Calculated properties

Q: What does DFT (PBEsol) give for Cs2Na10Pt13Cu10 [No. 12]?
A: The formation energy is -0.13 eV/atom.

Task: estimate the DFT (r2SCAN) result for Ni2Cu5Sn4Ge2Sb2 [No. 164].
Answer: formation energy 0.01 eV/atom

Q: What does HSEsol give for K24AgBi7Cl48 [No. 2]?
A: The formation energy is -1.67 eV/atom.

Task: estimate the DFT (r2SCAN) result for MgPt3B2 [No. 180].
Answer: formation energy -0.45 eV/atom

Task: estimate the DFT (r2SCAN) result for LiCuAl2S4 [No. 7].
Answer: formation energy -1.22 eV/atom

Task: estimate the DFT (r2SCAN) result for ZrFeP [No. 189].
Answer: formation energy -1.02 eV/atom

Task: estimate the DFT (r2SCAN) result for RbSc3Th2Se6 [No. 164].
Answer: formation energy -1.78 eV/atom

Task: estimate the r²SCANh result for Ag32O15N16TeS8 [No. 1].
Answer: formation energy 0.00 eV/atom

Task: estimate the DFT (r2SCAN) result for Zr8Ga3C6 [P2/m].
Answer: formation energy -0.90 eV/atom

Task: estimate the r²SCAN+U result for MgMo2O4 [No. 227].
Answer: formation energy -2.25 eV/atom

Q: What does r²SCAN+rVV10 give for Au (gold) [No. 166]?
A: The formation energy is 0.07 eV/atom.

Q: What does DFT (r2SCAN) give for Hf2(CN2)N2 [No. 71]?
A: The formation energy is -1.31 eV/atom.